Br-modified H-Si(111) (originally one H on each top Si, 0.9 Br/nm² in place of H), recoil ejection of Br from the surface, 1.15 nm² slab at 0 K, outermost Br launched along the outward normal, 1 bond to substrate Si | r2SCAN molecular dynamics (remark: this method missed its lab check on differences between elements' cohesive energies) | threshold recoil energy 4.63 eV | ratio of the threshold recoil energy to the frozen-atom removal energy 1.25